DFT results

## hydroxylated α-Al2O3(0001) slab bearing 15.3 bridging OH per square nanometer of surface, band of the antisymmetric Hf-O stretch of O bonded to two Al and Hf (mixed with the skeletal bend at Al bonded to six O; one mode per cell) at the reacting site after the step O-H* + O-HfCl3* → (O)2HfCl2* + HCl (earlier: HfCl4 binds at O-H and loses Cl as HCl), 1.4 nm² supercell
PBEsol results
remark: not checked against measurements; the product may have lower forms; less sure, as it couples to atoms that were held
IR intensity per cell with the field normal to the surface: 15 km/mol

## Si(100)-(2×1), with one H on each dimer atom, band of the antisymmetric C-H stretch of CH3 bonded to C (2 modes per cell) at the reacting site after the step Si-H* + Si(nPr)Cl3 → Si-Si(nPr)Cl2* + HCl, 1.2 nm² cell
PBEsol results
remark: not checked against measurements; the product may have lower forms
IR intensity per cell with the field normal to the surface: 14 km/mol

## hydroxylated (101) face of α-cristobalite SiO2 with 4.9 OH nm⁻² present as single silanols, band of the torsion of OH bonded to Si (one mode per cell) at the reacting site before the step O-HfCl3* + N2H4 → O-HfCl2(NHNH2)* + HCl (earlier: HfCl4 binds at O-H and loses Cl as HCl), 1.6 nm² supercell
PBEsol results
remark: not checked against measurements
IR intensity per cell with the field normal to the surface: 4.6 km/mol

## (0001) surface of β-Si3N4 bearing 6.0 NH2 and 6.0 NH per square nanometer, band of the C-C stretch of CH3 bonded to C (mixed with the rock of CH3 bonded to C; one mode per cell) at the reacting site after the step N-H* + Hf(NEtMe)4 → N-Hf(NEtMe)3* + HNEtMe, 1.5 nm² supercell
PBEsol results
remark: not checked against measurements; the product may have lower forms; rough, from few k-points
IR band intensity per simulation cell (sum over both field directions parallel to the surface): 1.1 km/mol

## (10-10) surface of AlN with one NH2 group bonded to each outermost aluminum and one hydrogen atom to each outermost nitrogen, band of the antisymmetric N-H stretch of hydrogen-bonded NH2 bonded to Al (one mode per cell) at the reacting site after the step N-H* + Hf(NMe2)4 → N-Hf(NMe2)3* + HNMe2, 0.9 nm² supercell
r2SCAN+rVV10 results
remark: not checked against measurements; noisy force constants; the product may have lower forms
IR intensity per cell with the field normal to the surface: 5.7 km/mol

## hydroxylated monoclinic HfO2(-111), with 2.3 terminal OH and 2.3 bridging OH per nm², band of the torsion of OH bonded to Hf (mixed with the Hf-O stretch of OH bonded to Hf; one mode per cell) at the reacting site before the step O-H* + SiMe3Cl → O-SiMe3* + HCl, 1.3 nm² cell
r2SCAN+rVV10 results
remark: not checked against measurements
IR intensity per cell with the field normal to the surface: 61 km/mol

## (OH + H)/Ge(100)-(2×1) with one pair on every dimer and all pairs oriented alike along the row, band of the Ge-O stretch of OH bonded to Ge (2 modes per cell) at the reacting site before the step O-H* + Hf(NMe2)4 → O-Hf(NMe2)3* + HNMe2, 1.3 nm² supercell
PBEsol results
remark: not checked against measurements
IR intensity per cell with the field normal to the surface: 48 km/mol

## pristine Ru(0001), band of the up-and-down vibration of H bonded to three Ru (mixed with the in-plane vibration of H bonded to three Ru; one mode per cell) at the reacting site before the step Me* + H* → CH4 (earlier: CH4 dissociates at a bond to H), 1.0 nm² supercell
rev-vdW-DF2 results
remark: not checked against measurements
IR intensity per cell with the field normal to the surface: 0.1 km/mol